DFT results

formula, space group, case, theory, remark, result, measured
ZnNiPt2, "Cmmm, orthorhombic", -, r2SCAN meta-GGA, -, electron-phonon mass enhancement parameter λ 0.276; mean free path le of conduction electrons at 300 K 7.954 nm, -
rock-salt NbC, Fm-3m, -, r2SCAN meta-GGA, doubtful, electron-phonon mass enhancement parameter λ 1.035; mean free path le of conduction electrons at 300 K 3.060 nm, electron–phonon coupling constant 0.61
A15 AlMo3, -, -, DFT (PBEsol), -, electron-phonon mass enhancement parameter λ 0.291; mean free path le of conduction electrons at 300 K 7.983 nm, -
ZnCd2, Fm-3m, on the lattice of ZnSn2, r2SCAN meta-GGA, doubtful: two programs disagree under PBEsol, electron-phonon mass enhancement parameter λ 0.849, -